Simulation summary

## a-SiO2 (4.1 OH/nm²), reaction triazole → C2H2N3* + H* (by N-H scission, opening one of the surface's Si-O bonds; triazole = 1,2,4-triazole), 1.45 nm² supercell, gas pressure 10 Pa
transition-state theory on HSE06-D3(BJ)//r²SCAN+rVV10 results
remark: r2SCAN+rVV10 missed its lab check on sticking probabilities; one patch of a glass that a learned potential made; the slab has a lower form; with estimated vibrations
lg(k/s⁻¹) for the reaction starting from the adsorbed state, 250 °C: -3.8

## a-Si3N4 with 4.3 NH2/nm² and 4.3 NH/nm², reaction [C2H2N3]* + HfCp(NMe2)3 → NMe2* + [C2H2N3]Hf(C5H5)(NMe2)2 (HfCp(NMe2)3 = (cyclopentadienyl)tris(dimethylamido)hafnium) at a full inhibitor layer of 1,2,4-triazole (bound by triazole + NH2* → C2H2N3* + NH3; 3.4 per nm²), less one molecule per cell,, 1.16 nm² supercell, gas pressure 10 Pa
transition-state theory on HSE06-D3(BJ)//r²SCAN+rVV10 results
remark: not checked against measurements; a lower path may exist; its edge-sharing tetrahedra may be unusually reactive; one patch of a glass that a learned potential made; the slab has a lower form; with estimated vibrations
lg(k/s⁻¹) for the reaction starting from the adsorbed state, 250 °C: -14.3